First-principles data

- Au2RuZr (space group P4/mmm), neutral interstitial nitrogen, relative to the pure elements, supercell of 32 atoms: rMS-RPBEl (remark: doubtful: it includes the strain energy of another functional's geometry) formation enthalpy 1.66 eV